Computed values

With DFT-r2SCAN, we obtain for MgNi5Zn4 (P4/mmm) a main component Vzz of the EFG tensor at Mg of -0.62 ×10²¹ V/m², an EFG asymmetry parameter η at the Mg site of 0.00, a magnitude of e²qQ/h at the Mg site of 3.00 MHz and a highest zero-field quadrupole resonance frequency of the Mg nuclei of 0.901 MHz.

Calculations on Ni2Al9 (P21/c) with DFT-r2SCAN yield a main component Vzz of the EFG tensor at Ni of -1.07 ×10²¹ V/m², an EFG asymmetry parameter η at the Ni site of 0.42, a magnitude of e²qQ/h at the Ni site of 4.20 MHz and a highest zero-field quadrupole resonance frequency of the Ni nuclei of 2.16 MHz.

Calculations on AuSbF6 (P-1) with DFT-r2SCAN yield a main component Vzz of the EFG tensor at Sb of 17.9 ×10²¹ V/m², an EFG asymmetry parameter η at the Sb site of 0.10, a magnitude of e²qQ/h at the Sb site of 235 MHz and a highest zero-field quadrupole resonance frequency of the Sb nuclei of 70.2 MHz.

With DFT-r2SCAN, we obtain for NiPdGe2 (P2_1/m) a main component Vzz of the EFG tensor at Ni of -1.92 ×10²¹ V/m², an EFG asymmetry parameter η at the Ni site of 0.01, a magnitude of e²qQ/h at the Ni site of 7.52 MHz, a highest zero-field quadrupole resonance frequency of the Ni nuclei of 3.76 MHz, a main component Vzz of the EFG tensor at Pd of 3.20 ×10²¹ V/m² and an EFG asymmetry parameter η at the Pd site of 0.21.

With DFT-r2SCAN, we obtain for Ba2Ga(OH)7 (C2/c) a main component Vzz of the EFG tensor at Ba of 3.96 ×10²¹ V/m², an EFG asymmetry parameter η at the Ba site of 0.24, a magnitude of e²qQ/h at the Ba site of 22.6 MHz, a highest zero-field quadrupole resonance frequency of the Ba nuclei of 11.4 MHz, a main component Vzz of the EFG tensor at Ga of -6.88 ×10²¹ V/m² and an EFG asymmetry parameter η at the Ga site of 0.84.

Calculations on NiAs-type TiAs with DFT-r2SCAN yield a main component Vzz of the EFG tensor at Ti of -5.34 ×10²¹ V/m², an EFG asymmetry parameter η at the Ti site of 0.00, a magnitude of e²qQ/h at the Ti site of 31.9 MHz, a highest zero-field quadrupole resonance frequency of the Ti nuclei of 6.83 MHz, a main component Vzz of the EFG tensor at As of 1.67 ×10²¹ V/m² and an EFG asymmetry parameter η at the As site of 0.00.

With r2SCAN+rVV10, we obtain for InTe (P63/mmc) a main component Vzz of the EFG tensor at In of -11.8 ×10²¹ V/m², an EFG asymmetry parameter η at the In site of 0.00, a magnitude of e²qQ/h at the In site of 220 MHz, a highest zero-field quadrupole resonance frequency of the In nuclei of 36.6 MHz, a main component Vzz of the EFG tensor at Te of -11.4 ×10²¹ V/m² and an EFG asymmetry parameter η at the Te site of 0.00.

With r2SCAN+rVV10, we obtain for BaAs2S4 (P1) a main component Vzz of the EFG tensor at Ba of -8.48 ×10²¹ V/m², an EFG asymmetry parameter η at the Ba site of 0.24, a magnitude of e²qQ/h at the Ba site of 48.4 MHz and a highest zero-field quadrupole resonance frequency of the Ba nuclei of 24.4 MHz.

With DFT-r2SCAN, we obtain for CaNiCuAl (R3m) a main component Vzz of the EFG tensor at Ca of -3.84 ×10²¹ V/m², an EFG asymmetry parameter η at the Ca site of 0.00, a magnitude of e²qQ/h at the Ca site of 3.79 MHz, a highest zero-field quadrupole resonance frequency of the Ca nuclei of 0.812 MHz, a main component Vzz of the EFG tensor at Ni of 3.94 ×10²¹ V/m² and an EFG asymmetry parameter η at the Ni site of 0.00.

Calculations on CuInHfTe2Se (Cmcm) with r2SCAN+rVV10 yield a main component Vzz of the EFG tensor at Cu of 1.71 ×10²¹ V/m², an EFG asymmetry parameter η at the Cu site of 0.38, a magnitude of e²qQ/h at the Cu site of 9.09 MHz, a highest zero-field quadrupole resonance frequency of the Cu nuclei of 4.65 MHz, a main component Vzz of the EFG tensor at In of -2.45 ×10²¹ V/m² and an EFG asymmetry parameter η at the In site of 0.01.

Calculations on Ca3Fe4Si4 (I-43m) with DFT-r2SCAN yield a main component Vzz of the EFG tensor at Si of -4.59 ×10²¹ V/m² and an EFG asymmetry parameter η at the Si site of 0.00.

With DFT-r2SCAN, we obtain for Ca2RhTiO6 (P2_1/c) a main component Vzz of the EFG tensor at Ca of -2.04 ×10²¹ V/m², an EFG asymmetry parameter η at the Ca site of 0.43, a magnitude of e²qQ/h at the Ca site of 2.01 MHz, a highest zero-field quadrupole resonance frequency of the Ca nuclei of 0.422 MHz, a main component Vzz of the EFG tensor at Rh of -2.99 ×10²¹ V/m² and an EFG asymmetry parameter η at the Rh site of 0.73.

Calculations on Sr3GeSe4 (Pmn2_1) with r2SCAN+rVV10 yield a main component Vzz of the EFG tensor at Ge of 11.7 ×10²¹ V/m², an EFG asymmetry parameter η at the Ge site of 0.41, a magnitude of e²qQ/h at the Ge site of 55.5 MHz and a highest zero-field quadrupole resonance frequency of the Ge nuclei of 9.13 MHz.

With DFT-r2SCAN, we obtain for CeZnTl (P6_3/mmc) a main component Vzz of the EFG tensor at Zn of 5.73 ×10²¹ V/m², an EFG asymmetry parameter η at the Zn site of 0.03, a magnitude of e²qQ/h at the Zn site of 16.9 MHz, a highest zero-field quadrupole resonance frequency of the Zn nuclei of 5.07 MHz, a main component Vzz of the EFG tensor at Tl of 10.9 ×10²¹ V/m² and an EFG asymmetry parameter η at the Tl site of 0.06.

With DFT-r2SCAN, we obtain for Rb3AlF7 (P4/mbm) a main component Vzz of the EFG tensor at Al of -0.47 ×10²¹ V/m², an EFG asymmetry parameter η at the Al site of 0.97, a magnitude of e²qQ/h at the Al site of 1.65 MHz and a highest zero-field quadrupole resonance frequency of the Al nuclei of 0.439 MHz.

Calculations on Eu3Ag2In9 (Immm) with DFT-r2SCAN yield a main component Vzz of the EFG tensor at Ag of -0.92 ×10²¹ V/m² and an EFG asymmetry parameter η at the Ag site of 0.05.

Calculations on Rb4NaCu3F12 (I4/mmm) with DFT-r2SCAN yield a main component Vzz of the EFG tensor at Rb of 1.32 ×10²¹ V/m², an EFG asymmetry parameter η at the Rb site of 0.64, a magnitude of e²qQ/h at the Rb site of 4.27 MHz, a highest zero-field quadrupole resonance frequency of the Rb nuclei of 2.27 MHz, a main component Vzz of the EFG tensor at Na of -0.72 ×10²¹ V/m² and an EFG asymmetry parameter η at the Na site of 0.00.

With DFT-r2SCAN, we obtain for RbZn(SO4)Cl (P2_1/c) a main component Vzz of the EFG tensor at Cl of 12.3 ×10²¹ V/m², an EFG asymmetry parameter η at the Cl site of 0.04, a magnitude of e²qQ/h at the Cl site of 24.4 MHz and a highest zero-field quadrupole resonance frequency of the Cl nuclei of 12.2 MHz.

With r2SCAN+rVV10, we obtain for AgBiNiTe3 (Pnma) a main component Vzz of the EFG tensor at Ag of 6.88 ×10²¹ V/m², an EFG asymmetry parameter η at the Ag site of 0.05, a main component Vzz of the EFG tensor at Bi of 13.6 ×10²¹ V/m², an EFG asymmetry parameter η at the Bi site of 0.86, a magnitude of e²qQ/h at the Bi site of 138 MHz and a highest zero-field quadrupole resonance frequency of the Bi nuclei of 21.6 MHz.

Calculations on TiNbSe4 (C2/m) with r2SCAN+rVV10 yield a main component Vzz of the EFG tensor at Ti of -3.22 ×10²¹ V/m², an EFG asymmetry parameter η at the Ti site of 0.19, a magnitude of e²qQ/h at the Ti site of 19.2 MHz, a highest zero-field quadrupole resonance frequency of the Ti nuclei of 4.11 MHz, a main component Vzz of the EFG tensor at Nb of -6.47 ×10²¹ V/m² and an EFG asymmetry parameter η at the Nb site of 0.15.

With r2SCAN+U, we obtain for h-HoMnO3 a main component Vzz of the EFG tensor at Mn of 0.94 ×10²¹ V/m², an EFG asymmetry parameter η at the Mn site of 0.34, a magnitude of e²qQ/h at the Mn site of 7.53 MHz and a highest zero-field quadrupole resonance frequency of the Mn nuclei of 2.21 MHz.

With DFT-r2SCAN, we obtain for Bi2TiO5 (Pnma) a main component Vzz of the EFG tensor at Ti of -3.55 ×10²¹ V/m², an EFG asymmetry parameter η at the Ti site of 0.55, a magnitude of e²qQ/h at the Ti site of 21.2 MHz and a highest zero-field quadrupole resonance frequency of the Ti nuclei of 4.41 MHz.

With DFT-r2SCAN, we obtain for K2CdPt2O6 (C2/m) a main component Vzz of the EFG tensor at K of -4.04 ×10²¹ V/m², an EFG asymmetry parameter η at the K site of 0.12, a magnitude of e²qQ/h at the K site of 5.89 MHz, a highest zero-field quadrupole resonance frequency of the K nuclei of 2.95 MHz, a main component Vzz of the EFG tensor at Cd of 10.3 ×10²¹ V/m² and an EFG asymmetry parameter η at the Cd site of 0.05.

With r2SCAN+U, we obtain for NaTl2CeBr6 (P2_1/c) a main component Vzz of the EFG tensor at Na of 0.152 ×10²¹ V/m², an EFG asymmetry parameter η at the Na site of 0.58, a magnitude of e²qQ/h at the Na site of 0.383 MHz, a highest zero-field quadrupole resonance frequency of the Na nuclei of 0.202 MHz, a main component Vzz of the EFG tensor at Tl of -4.22 ×10²¹ V/m² and an EFG asymmetry parameter η at the Tl site of 0.78.